DFT results

compound; space group; system; method; remark; result; measured
Au; R-3m; (0001) surface, thickness t = 21.4 Å; PBEsol+D3(BJ); doubtful: it includes the strain energy of another functional's geometry; surface energy 1.71 J/m2; Au (Fm-3m): mean surface energy = 1.4 J/m² (solid-vapor)
Hf3Pd3BiSb2; P-62m; -; WC; -; calculated band gap 0.00 eV; -
SSe3SnTi; -; neutral vacant selenium site (Va_Se) (site 5 of 6) in a sheet, 36-atom supercell, elemental reference states; MS-PBEl; doubtful: it includes the strain energy of another functional's geometry; formation energy 0.40 eV; -
Co3IrNi2; P3m1; (11-20) surface, thickness t = 5.1 Å; DFT-LDA; -; "density of states within about 0.2 eV of the Fermi level 1.604 states/eV per atom; spin polarisation near the Fermi level -50.72 %; largest spin moment on one atom 1.885 μB"; -
BaCuPdSi; R3m; (11-20) surface, thickness t = 8.4 Å; r2SCAN meta-GGA; -; work function 3.02 eV; -
PbSe2Sr; P4/mmm; (110) surface, thickness t = 15.4 Å; vdW-DF3-opt2; -; ionization energy 4.54 eV; -
ordered Zr0.25Ti0.75Fe; P4/mmm; neutral titanium-on-zirconium antisite (Ti_Zr), 32-atom supercell, elemental reference states; HSE06 hybrid DFT; doubtful: it includes the strain energy of another functional's geometry; formation energy -0.67 eV; -
CoPtZn2; Fm-3m; (110) surface, 6.2 Å film; HSE03; doubtful; spin polarisation near the Fermi level -3.09 %; -